With PBEsol, we obtain for tetragonal barium metatitanate in #99 (-2% biaxial strain in the (110) plane) (remark: doubtful) a maximum distance from Ba to its first-shell neighbors of 2.839 Å. With PBE, we obtain for BaSrTi₂O₆ (BST 50/50) in #38 (-3% biaxial strain in the (001) plane) a maximum distance from Ba to its first-shell neighbors of 3.166 Å and a strain perpendicular to the (001) plane of 11.03 %. With PBEsol, we obtain for Ba₂ZrTiO₆ in #25 (at 3 GPa) a maximum distance from Ba to its first-shell neighbors of 2.965 Å and a volume change of -1.899 %. Calculations on Ba2SrTi3O9 in Cmmm (-2% biaxial strain in the (001) plane) with r²SCAN yield a maximum distance from Ba to its first-shell neighbors of 2.822 Å and a strain perpendicular to the (001) plane of 1.462 %.